Calculated properties

When Cs2CeF6 (space group C2/c, No. 15) is calculated with r²SCAN+rVV10, the calculated smallest direct gap is 2.95 eV.
When Cu2IrWRe2S8(100) (space group I-42m, No. 121) is calculated with r²SCAN, the surface energy is 0.81 J/m^2.
When beta-aluminum titanate is calculated with r²SCANh, the magnetic moment is 0.00 Bohr magnetons per atom.
We ran r²SCAN+U on BaCo2RuO5 (space group P63mc) and found that its average volume per atom is 13.0 Å³ per atom.
We ran r²SCAN on CuFePtCr2Te4 (space group P3m1, No. 156) and found that its average volume per atom is 24.2 Å³ per atom.
We ran r²SCAN+rVV10 on Pd2SnBi2 (space group C2/m, No. 12) and found that its calculated band gap is 0.00 eV.
We ran r²SCAN on MnTi3N3 (space group P4/nmm, No. 129) (remark: the magnetic order is undecided) and found that its magnetic moment is 0.00 Bohr magnetons per atom.
When FeTa3N6 (space group Amm2, No. 38) is calculated with r²SCAN, the average volume per atom is 11.5 Å³ per atom.
When LaSc(BH4)6 (space group R32) is calculated with r²SCANh, the calculated smallest direct gap is 5.11 eV, the crystal density is 1.35 g/cm^3 and the E_hull (compound itself excluded from the hull) is 3 meV/atom.
When Ti2NbO5 (space group Pca2_1, No. 29) is calculated with r²SCAN+U, the crystal density is 4.92 g/cm^3 and the E_hull (compound itself excluded from the hull) is 51 meV/atom.
When CaIrO3-type alumina (space group Cmcm, No. 63) is calculated with AFQMC on cohesion (against r²SCAN), the AFQMC correction to E_coh is -0.01 eV atom⁻¹.
We ran r²SCAN on sodium beryllate (space group P2_1/c, No. 14) and found that its calculated band gap is 3.51 eV.
When Mg3B6C8 (space group C2/c, No. 15) is calculated with r²SCAN, the E_hull (compound itself excluded from the hull) is 26 meV/atom.
We ran r²SCAN+U on NiGe2O5 (space group Cm, No. 8) and found that its crystal density is 5.60 g/cm^3 and its E_hull (compound itself excluded from the hull) is 50 meV/atom.
We ran r²SCAN on Mn5Co2Al (space group Pmn2_1, No. 31) and found that its crystal density is 6.68 g/cm^3, its E_hull (compound itself excluded from the hull) is 30 meV/atom, its cohesive energy per atom is 3.87 eV atom⁻¹ and its electronic DOS g(E_F) is 0.43 per eV per atom.
When CsRb3Au4 (space group R-3m, No. 166) is calculated with r²SCAN, the average volume per atom is 43.5 Å³ per atom.